We ran MACE-MPA-0+D3(BJ) (machine-learned potential) on MgCdSe2 (P3m1) and found that its formation energy per atom is -0.9 eV/atom.
When Co2LaGe2 (I4/mmm, no. 139) is calculated with DFT (PBE), the formation energy per atom is -0.6 eV/atom.
When NbHfSi2C4 (P3m1, no. 156) (2 + 2 superlattice) is calculated with PET-OMat-S (machine-learned potential), the formation energy per atom is 0.1 eV/atom.
When InSc2AlO6 (R3) is calculated with DFT-LDA, the formation energy per atom is -3.3 eV/atom.
We ran DFT (PBEsol) on NaLiMgGeO4 (C2/m) (2 + 2 superlattice) and found that its formation energy per atom is -2.1 eV/atom.
When SnHfGeSiO8 (Cmm2, no. 35) (1 + 1 superlattice) is calculated with DFT (r2SCAN), the formation energy per atom is -2.5 eV/atom.
We ran DFT (r2SCAN) on AlGa3P2As2 (Cm, no. 8) and found that its formation energy per atom is -0.5 eV/atom.
We ran optB88-vdW on MoTaSe2S2 (P-6m2, no. 187) (2 + 2 superlattice) (remark: doubtful: it includes the strain energy of another functional's geometry) and found that its formation energy per atom is -0.9 eV/atom.
We ran PET-MAD-S 1.6 (machine-learned potential) on Hf3ZrSiCN2 (Pm) (1 + 1 superlattice) and found that its formation energy per atom is -1.2 eV/atom.
When TiSiGe2 (P-4m2, no. 115) (2 + 2 superlattice) is calculated with MACE-MPA-0 (machine-learned potential), the formation energy per atom is 0.3 eV/atom.
When InAlB2Sb4 (P-4m2, no. 115) (1 + 1 superlattice) is calculated with MACE-MPA-0 (machine-learned potential) (remark: doubtful: it relaxed to a cell whose proportions differ from the given one's by over 8%), the formation energy per atom is 0.3 eV/atom.
We ran PBE+D3(BJ) on a 2D sheet of TaS2 (tantalum(IV) sulfide) and found that its formation energy per atom is -1.1 eV/atom.
When a sheet of Ce2TeI2 is calculated with MACE-MPA-0 (machine-learned potential) (remark: doubtful: it includes the strain energy of another functional's geometry), the formation energy per atom is -1.4 eV/atom.
We ran MACE-MPA-0 (machine-learned potential) on CdZnAgAuMg2 (P3m1, no. 156) (2 + 2 superlattice) and found that its formation energy per atom is -0.2 eV/atom.
We ran DFT (r2SCAN) on ZrSiN2O (Cc, no. 9) and found that its formation energy per atom is -2.0 eV/atom.
We ran DFT (PBE) on VNbN2 (P-6m2) (remark: doubtful: it includes the strain energy of another functional's geometry) and found that its formation energy per atom is -1.1 eV/atom.
When NbTaO4F2 (P4/mmm, no. 123) (1 + 1 superlattice) is calculated with DFT (PBEsol), the formation energy per atom is -2.9 eV/atom.
We ran DFT (PBE) on Heusler Co2MnTi (Fm-3m) and found that its formation energy per atom is -0.3 eV/atom.
When PdBrCl (P3m1, no. 156) (3 + 3 superlattice) is calculated with vdW-DF-cx, the formation energy per atom is -0.5 eV/atom.
We ran DFT (PBE) on NiPtCo (P3m1, no. 156) (remark: doubtful: it includes the strain energy of another functional's geometry) and found that its formation energy per atom is 0.0 eV/atom.
When InGa2AsSb2 (P3m1) is calculated with DFT (PBE) (remark: doubtful: it includes the strain energy of another functional's geometry), the formation energy per atom is -0.2 eV/atom.
We ran DFT (PBEsol) on Au3Ag3Li2 (P-6m2, no. 187) (1 + 1 superlattice) and found that its formation energy per atom is -0.3 eV/atom.
We ran DFT (PBEsol) on YNbO4 (yttrium niobate) (I-4m2, no. 119) (remark: doubtful: it includes the strain energy of another functional's geometry) and found that its formation energy per atom is -3.1 eV/atom.
We ran PET-MAD-S 1.6+D3(BJ) (machine-learned potential) on a 2D sheet of GaInS2 and found that its formation energy per atom is -0.7 eV/atom.